Rb3NbBr6 [P21/c]
functional: r2SCAN+rVV10
nearest neighbours (Nb–Br): 2.64 Å
nearest neighbours (Rb–Br): 3.27 Å

K3CaNp2O9 [P-3m1]
functional: DFT-r2SCAN
nearest neighbours (Np–O): 1.96 Å
nearest neighbours (Ca–O): 2.31 Å
nearest neighbours (K–O): 2.99 Å

Co2MnAl [P4/mmm]
functional: DFT-r2SCAN
nearest neighbours (Co–Al): 2.45 Å
nearest neighbours (Co–Mn): 2.45 Å

Pr2MgPtO6 [P21/c]
functional: DFT-r2SCAN
nearest neighbours (Pt–O): 2.02 Å
nearest neighbours (Mg–O): 2.04 Å
nearest neighbours (Pr–O): 2.39 Å

ordered Mg0.5Zn0.5Cu [P4/mmm]
functional: DFT-r2SCAN
nearest neighbours (Cu–Zn): 2.52 Å
nearest neighbours (Mg–Cu): 2.71 Å

Sc3HfSb4 [Cmmm]
functional: r2SCAN+rVV10
nearest neighbours (Hf–Sb): 2.90 Å
nearest neighbours (Sc–Sb): 2.91 Å

Cs3TlW2S8 [P-3m1]
functional: r2SCAN+rVV10
nearest neighbours (W–S): 2.16 Å
nearest neighbours (Tl–S): 3.03 Å
nearest neighbours (Cs–S): 3.50 Å

Zr3O [P6322]
functional: DFT-r2SCAN
nearest neighbours (Zr–O): 2.27 Å

K3AcPu2O9 [P3m1]
functional: DFT-r2SCAN
nearest neighbours (Pu–O): 1.98 Å
nearest neighbours (Ac–O): 2.40 Å
nearest neighbours (K–O): 2.99 Å

Hf2AuC [Cmcm]
functional: DFT-r2SCAN
nearest neighbours (Hf–C): 2.26 Å
nearest neighbours (Au–Au): 2.78 Å

Cs3AgSe2 [R-3c]
functional: r2SCAN+rVV10
nearest neighbours (Ag–Se): 2.45 Å
nearest neighbours (Cs–Se): 3.61 Å

C16H28CuN4O14 [P-1]
functional: r2SCAN+rVV10
nearest neighbours (Cu–O): 1.96 Å

CrNi2Ir2 [Immm]
functional: DFT-r2SCAN
nearest neighbours (Ni–Ir): 2.52 Å
nearest neighbours (Cr–Ir): 2.61 Å

Ba2NdInS5 [Cmc21]
functional: r2SCAN+rVV10
nearest neighbours (In–S): 2.41 Å
nearest neighbours (Nd–S): 2.72 Å
nearest neighbours (Ba–S): 3.15 Å

CaIrPtAl2 [P4/nmm]
functional: DFT-r2SCAN
nearest neighbours (Ir–Al): 2.45 Å
nearest neighbours (Pt–Al): 2.51 Å
nearest neighbours (Ca–Ir): 3.16 Å

Ti(SO3)2 [P21/c]
functional: r2SCAN+U
nearest neighbours (S–O): 1.52 Å
nearest neighbours (Ti–O): 1.92 Å

Sc2NSe [R-3m]
functional: DFT-r2SCAN
nearest neighbours (Sc–N): 2.30 Å
nearest neighbours (Sc–Se): 2.71 Å

CaMgInSn [Pmmm]
functional: DFT-r2SCAN
nearest neighbours (Ca–Sn): 3.24 Å
nearest neighbours (Mg–In): 3.24 Å

CuCdPdO4 [Imma]
functional: r2SCAN+U
nearest neighbours (Cu–O): 1.98 Å
nearest neighbours (Pd–O): 2.01 Å
nearest neighbours (Cd–O): 2.16 Å

Mg4Pd3Cu [R-3m]
functional: DFT-r2SCAN
nearest neighbours (Mg–Pd): 2.71 Å
nearest neighbours (Mg–Cu): 2.73 Å

Zr2NiGeSi [C2/m]
functional: DFT-r2SCAN
nearest neighbours (Ni–Si): 2.31 Å
nearest neighbours (Ni–Ge): 2.32 Å
nearest neighbours (Zr–Si): 2.73 Å

Li4NiSeO6 [C2]
functional: r2SCAN+U
nearest neighbours (Se–O): 1.80 Å
nearest neighbours (Li–O): 2.02 Å
nearest neighbours (Ni–O): 2.04 Å

YSc3Te6 [P21/m]
functional: r2SCAN+rVV10
nearest neighbours (Sc–Te): 2.85 Å
nearest neighbours (Y–Te): 3.13 Å

TlAgCa2Br6 [R3]
functional: r2SCAN+rVV10
nearest neighbours (Ca–Br): 2.85 Å
nearest neighbours (Ag–Br): 2.86 Å
nearest neighbours (Tl–Br): 3.16 Å

Rb2PdIBr3 [Amm2]
functional: r2SCAN+rVV10
nearest neighbours (Pd–Br): 2.46 Å
nearest neighbours (Pd–I): 2.61 Å
nearest neighbours (Rb–Br): 3.46 Å

Sr12Sn4N3 [P4/mmm]
functional: DFT-r2SCAN
nearest neighbours (Sr–N): 2.40 Å
nearest neighbours (Sr–Sn): 3.60 Å

dimanganese trioxide [R-3]
functional: r2SCAN+U
nearest neighbours (Mn–O): 1.89 Å

niobium(II) sulfide [I41md]
functional: DFT-r2SCAN
nearest neighbours (Nb–S): 2.51 Å

PbTm2Se4 [Pnma]
functional: r2SCAN+rVV10
nearest neighbours (Tm–Se): 2.76 Å
nearest neighbours (Pb–Se): 3.09 Å

La5Ru3Al2 [I213]
functional: DFT-r2SCAN
nearest neighbours (Ru–Al): 2.63 Å
nearest neighbours (La–Ru): 2.80 Å

Ba3O2S [P-3m1]
functional: DFT-r2SCAN
nearest neighbours (Ba–O): 2.82 Å
nearest neighbours (Ba–S): 3.11 Å

SnHF3 [P21/c]
functional: r2SCAN+rVV10
nearest neighbours (H–F): 0.98 Å
nearest neighbours (Sn–F): 2.12 Å